First-principles data

Crystal; Case; Functional; Energy of mixing from Mo2S3Te and Mo2Se3Te as such sheets [meV/atom]
Mo2Se2STe; 2D slab; r²SCAN; 1.626
Mo4Se5STe2; 2D slab; LDA; 1.356